reaction (CH3)2NNH2* → N(CH3)2* + NH2* on Rh(111) precovered with 1.9 (EtCp) per nm², 1.57 nm² of surface per periodic cell by rev-vdW-DF2 (remark: this method missed its lab check on clean surfaces' barriers) → reaction barrier measured from the adsorbed reactant 0.30 eV
the reaction SiH4* → SiH3* + H* on Ru(0001) precovered with 3.1 Me-amd per nm², 1.59 nm² cell, Me-amd: N,N'-dimethylacetamidinate by r²SCAN+rVV10//rev-vdW-DF2 (remark: the same calculation in rev-vdW-DF2 missed its lab check on clean surfaces' barriers; an adsorbed state may be short-lived; it may split as it lands) → reaction barrier measured from the adsorbed reactant 0.01 eV
reaction Ir(hfac)(CO)2* → Ir(hfac)(CO)* + CO* on Ir(211) precovered with 5.5 CH3 per nm², 1.82 nm² cell, hfac: hexafluoroacetylacetonate by r²SCAN+rVV10//rev-vdW-DF2 (remark: the same calculation in rev-vdW-DF2 missed its lab check on clean surfaces' barriers; the saddle has no imaginary mode on a rigid slab) → reaction barrier measured from the adsorbed reactant 0.00 eV, E_TS − E(gas-phase reactant) -3.39 eV, transition-state energy relative to that on the clean surface, both referenced to the gas phase 1.60 eV